Calculated properties

gaseous SiHCl (name: chlorosilylene) was studied in binary-encounter-Bethe (BEB) theory on Hartree-Fock orbitals with an ωB97M-V threshold (remark: not checked against measurements), where its electron-impact ionization rate coefficient (Maxwellian electrons, kT = 2 eV) equals 2.9e-16 m³/s, its electron-impact ionization rate coefficient (Maxwellian electrons, kT = 3 eV) equals 2.1e-15 m³/s, its electron-impact ionization rate coefficient (Maxwellian electrons, kT = 5 eV) equals 1.3e-14 m³/s and its electron-impact ionization rate coefficient (Maxwellian electrons, kT = 10 eV) equals 5.8e-14 m³/s. Within binary-encounter-Bethe (BEB) theory on Hartree-Fock orbitals with an ωB97M-V threshold, gaseous NiF(dmamp) (name: (1-dimethylamino-2-methyl-2-propoxo)fluoronickel) (remark: not checked against measurements; its ionization threshold is unsure; Hartree-Fock's electronic state may differ from DFT's) is found to have an electron-impact ionization rate coefficient (Maxwellian electrons, kT = 2 eV) of 3e-16 m³/s, an electron-impact ionization rate coefficient (Maxwellian electrons, kT = 3 eV) of 2.6e-15 m³/s, an electron-impact ionization rate coefficient (Maxwellian electrons, kT = 5 eV) of 1.9e-14 m³/s and an electron-impact ionization rate coefficient (Maxwellian electrons, kT = 10 eV) of 1.2e-13 m³/s. gaseous Zn(SiMe3)2 (name: bis(trimethylsilyl)zinc) was studied in binary-encounter-Bethe (BEB) theory on Hartree-Fock orbitals with an ωB97M-V threshold (remark: not checked against measurements), where its electron-impact ionization rate coefficient (Maxwellian electrons, kT = 2 eV) equals 1.2e-15 m³/s, its electron-impact ionization rate coefficient (Maxwellian electrons, kT = 3 eV) equals 7.5e-15 m³/s, its electron-impact ionization rate coefficient (Maxwellian electrons, kT = 5 eV) equals 4.2e-14 m³/s and its electron-impact ionization rate coefficient (Maxwellian electrons, kT = 10 eV) equals 2.1e-13 m³/s. gaseous WCl3(NH2) (name: amidotrichlorotungsten) was studied in binary-encounter-Bethe (BEB) theory on Hartree-Fock orbitals with an ωB97M-V threshold (remark: not checked against measurements; Hartree-Fock's electronic state may differ from DFT's), where its electron-impact ionization rate coefficient (Maxwellian electrons, kT = 2 eV) equals 3.8e-16 m³/s, its electron-impact ionization rate coefficient (Maxwellian electrons, kT = 3 eV) equals 3e-15 m³/s, its electron-impact ionization rate coefficient (Maxwellian electrons, kT = 5 eV) equals 2e-14 m³/s and its electron-impact ionization rate coefficient (Maxwellian electrons, kT = 10 eV) equals 1.1e-13 m³/s. gaseous GaMe(OMe)2 (name: dimethoxo(methyl)gallium) was studied in binary-encounter-Bethe (BEB) theory on Hartree-Fock orbitals with an ωB97M-V threshold (remark: not checked against measurements), where its electron-impact ionization rate coefficient (Maxwellian electrons, kT = 2 eV) equals 2.1e-16 m³/s, its electron-impact ionization rate coefficient (Maxwellian electrons, kT = 3 eV) equals 2e-15 m³/s, its electron-impact ionization rate coefficient (Maxwellian electrons, kT = 5 eV) equals 1.5e-14 m³/s and its electron-impact ionization rate coefficient (Maxwellian electrons, kT = 10 eV) equals 8.5e-14 m³/s. gaseous Sn(allyl) (name: (allyl)tin) was studied in binary-encounter-Bethe (BEB) theory on Hartree-Fock orbitals with an ωB97M-V threshold (remark: not checked against measurements), where its electron-impact ionization rate coefficient (Maxwellian electrons, kT = 2 eV) equals 1.9e-15 m³/s, its electron-impact ionization rate coefficient (Maxwellian electrons, kT = 3 eV) equals 8.4e-15 m³/s, its electron-impact ionization rate coefficient (Maxwellian electrons, kT = 5 eV) equals 3.3e-14 m³/s and its electron-impact ionization rate coefficient (Maxwellian electrons, kT = 10 eV) equals 1.2e-13 m³/s. gaseous Al(tBu)3 (name: tris(tert-butyl)aluminium) was studied in binary-encounter-Bethe (BEB) theory on Hartree-Fock orbitals with an ωB97M-V threshold (remark: not checked against measurements), where its electron-impact ionization rate coefficient (Maxwellian electrons, kT = 2 eV) equals 1.1e-15 m³/s, its electron-impact ionization rate coefficient (Maxwellian electrons, kT = 3 eV) equals 7.4e-15 m³/s, its electron-impact ionization rate coefficient (Maxwellian electrons, kT = 5 eV) equals 4.6e-14 m³/s and its electron-impact ionization rate coefficient (Maxwellian electrons, kT = 10 eV) equals 2.4e-13 m³/s. gaseous HfCp2H2 (name: bis(cyclopentadienyl)dihydridohafnium) was studied in binary-encounter-Bethe (BEB) theory on Hartree-Fock orbitals with an ωB97M-V threshold (remark: not checked against measurements; Hartree-Fock's electronic state may differ from DFT's), where its electron-impact ionization rate coefficient (Maxwellian electrons, kT = 2 eV) equals 1.1e-15 m³/s, its electron-impact ionization rate coefficient (Maxwellian electrons, kT = 3 eV) equals 7.4e-15 m³/s, its electron-impact ionization rate coefficient (Maxwellian electrons, kT = 5 eV) equals 4.2e-14 m³/s and its electron-impact ionization rate coefficient (Maxwellian electrons, kT = 10 eV) equals 2e-13 m³/s. gaseous AsO2(OH) (name: hydroxodioxoarsenic) was studied in binary-encounter-Bethe (BEB) theory on Hartree-Fock orbitals with an ωB97M-V threshold (remark: not checked against measurements), where its electron-impact ionization rate coefficient (Maxwellian electrons, kT = 2 eV) equals 4.1e-17 m³/s, its electron-impact ionization rate coefficient (Maxwellian electrons, kT = 3 eV) equals 5.2e-16 m³/s, its electron-impact ionization rate coefficient (Maxwellian electrons, kT = 5 eV) equals 4.9e-15 m³/s and its electron-impact ionization rate coefficient (Maxwellian electrons, kT = 10 eV) equals 3.4e-14 m³/s. Within binary-encounter-Bethe (BEB) theory on Hartree-Fock orbitals with an ωB97M-V threshold, gaseous SiH3 (name: silyl radical) (remark: not checked against measurements) is found to have an electron-impact ionization rate coefficient (Maxwellian electrons, kT = 2 eV) of 2.6e-16 m³/s, an electron-impact ionization rate coefficient (Maxwellian electrons, kT = 3 eV) of 1.7e-15 m³/s, an electron-impact ionization rate coefficient (Maxwellian electrons, kT = 5 eV) of 9.2e-15 m³/s and an electron-impact ionization rate coefficient (Maxwellian electrons, kT = 10 eV) of 4.1e-14 m³/s. gaseous SnH(OH)3 (name: hydridotrihydroxotin) was studied in binary-encounter-Bethe (BEB) theory on Hartree-Fock orbitals with an ωB97M-V threshold (remark: not checked against measurements), where its electron-impact ionization rate coefficient (Maxwellian electrons, kT = 2 eV) equals 7.7e-17 m³/s, its electron-impact ionization rate coefficient (Maxwellian electrons, kT = 3 eV) equals 8.9e-16 m³/s, its electron-impact ionization rate coefficient (Maxwellian electrons, kT = 5 eV) equals 7.6e-15 m³/s and its electron-impact ionization rate coefficient (Maxwellian electrons, kT = 10 eV) equals 4.9e-14 m³/s. Within binary-encounter-Bethe (BEB) theory on Hartree-Fock orbitals with an ωB97M-V threshold, gaseous InMe2(NEtMe) (name: (ethylmethylamido)dimethylindium) (remark: not checked against measurements) is found to have an electron-impact ionization rate coefficient (Maxwellian electrons, kT = 2 eV) of 8.4e-16 m³/s, an electron-impact ionization rate coefficient (Maxwellian electrons, kT = 3 eV) of 5.2e-15 m³/s, an electron-impact ionization rate coefficient (Maxwellian electrons, kT = 5 eV) of 2.9e-14 m³/s and an electron-impact ionization rate coefficient (Maxwellian electrons, kT = 10 eV) of 1.4e-13 m³/s. Within binary-encounter-Bethe (BEB) theory on Hartree-Fock orbitals with an ωB97M-V threshold, gaseous Ge(OH)2 (name: dihydroxogermanium) (remark: not checked against measurements) is found to have an electron-impact ionization rate coefficient (Maxwellian electrons, kT = 2 eV) of 1.3e-16 m³/s, an electron-impact ionization rate coefficient (Maxwellian electrons, kT = 3 eV) of 1.1e-15 m³/s, an electron-impact ionization rate coefficient (Maxwellian electrons, kT = 5 eV) of 7.6e-15 m³/s and an electron-impact ionization rate coefficient (Maxwellian electrons, kT = 10 eV) of 4.2e-14 m³/s. gaseous Hf(NCO) (name: (isocyanato)hafnium) was studied in binary-encounter-Bethe (BEB) theory on Hartree-Fock orbitals with an ωB97M-V threshold (remark: not checked against measurements; its ionization threshold is unsure; Hartree-Fock's electronic state may differ from DFT's), where its electron-impact ionization rate coefficient (Maxwellian electrons, kT = 2 eV) equals 1.4e-15 m³/s, its electron-impact ionization rate coefficient (Maxwellian electrons, kT = 3 eV) equals 6.6e-15 m³/s, its electron-impact ionization rate coefficient (Maxwellian electrons, kT = 5 eV) equals 2.6e-14 m³/s and its electron-impact ionization rate coefficient (Maxwellian electrons, kT = 10 eV) equals 9.3e-14 m³/s. gaseous Fe(CO)4(SMe2) (name: tetracarbonyl(dimethyl sulfide)iron) was studied in binary-encounter-Bethe (BEB) theory on Hartree-Fock orbitals with an ωB97M-V threshold (remark: not checked against measurements; its ionization threshold is unsure; Hartree-Fock's electronic state may differ from DFT's), where its electron-impact ionization rate coefficient (Maxwellian electrons, kT = 2 eV) equals 5.2e-16 m³/s, its electron-impact ionization rate coefficient (Maxwellian electrons, kT = 3 eV) equals 3.3e-15 m³/s, its electron-impact ionization rate coefficient (Maxwellian electrons, kT = 5 eV) equals 2e-14 m³/s and its electron-impact ionization rate coefficient (Maxwellian electrons, kT = 10 eV) equals 1.2e-13 m³/s. Within binary-encounter-Bethe (BEB) theory on Hartree-Fock orbitals with an ωB97M-V threshold, gaseous Hdmap (name: 1-dimethylamino-2-propanol) (remark: not checked against measurements) is found to have an electron-impact ionization rate coefficient (Maxwellian electrons, kT = 2 eV) of 3.2e-16 m³/s, an electron-impact ionization rate coefficient (Maxwellian electrons, kT = 3 eV) of 2.5e-15 m³/s, an electron-impact ionization rate coefficient (Maxwellian electrons, kT = 5 eV) of 1.8e-14 m³/s and an electron-impact ionization rate coefficient (Maxwellian electrons, kT = 10 eV) of 1e-13 m³/s.